| Crystal | Symmetry | System | Theory | Result |
|---|---|---|---|---|
| Ti<sub>2</sub>Zn<sub>3</sub>Sn | I4<sub>1</sub>md, tetragonal | - | DFT (r2SCAN) | mass per unit volume 7.03 g cm⁻³; E<sub>compound</sub> − E<sub>competing</sub> phases 35 meV/atom; cohesive energy (E<sub>coh</sub>) 3.11 eV/atom; electronic density of states at the Fermi level N(E<sub>F</sub>) 0.39 per eV per atom |
| Ni<sub>2</sub>HfO<sub>5</sub> | P1, triclinic | - | r2SCAN+U | mass per unit volume 7.41 g cm⁻³; E<sub>compound</sub> − E<sub>competing</sub> phases 169 meV/atom |
| Ba2BiCoO5 | P-1 | - | r2SCAN+U | mass per unit volume 6.74 g cm⁻³; E<sub>compound</sub> − E<sub>competing</sub> phases 31 meV/atom |
| ScTa<sub>6</sub>Ge | Cmcm, orthorhombic | - | DFT (r2SCAN) | mass per unit volume 13.59 g cm⁻³; E<sub>compound</sub> − E<sub>competing</sub> phases 36 meV/atom; cohesive energy (E<sub>coh</sub>) 7.18 eV/atom; electronic density of states at the Fermi level N(E<sub>F</sub>) 0.92 per eV per atom |
| Zr<sub>2</sub>RuO<sub>6</sub> | P4<sub>2</sub>/mnm, tetragonal | - | DFT (r2SCAN) | mass per unit volume 5.75 g cm⁻³; E<sub>compound</sub> − E<sub>competing</sub> phases 135 meV/atom; cohesive energy (E<sub>coh</sub>) 6.62 eV/atom |
| ordered Sc<sub>0.75</sub>In<sub>0.25</sub>N | Cmmm, orthorhombic | - | DFT (r2SCAN) | mass per unit volume 5.42 g cm⁻³; E<sub>compound</sub> − E<sub>competing</sub> phases 74 meV/atom; cohesive energy (E<sub>coh</sub>) 5.79 eV/atom |
| Zr2CuSi | Pnma | - | DFT (r2SCAN) | mass per unit volume 6.47 g cm⁻³; E<sub>compound</sub> − E<sub>competing</sub> phases 64 meV/atom; cohesive energy (E<sub>coh</sub>) 5.58 eV/atom; electronic density of states at the Fermi level N(E<sub>F</sub>) 0.73 per eV per atom |
| LaGa3O6 | P42/nmc | no spin | r2SCAN+U | mass per unit volume 6.79 g cm⁻³ |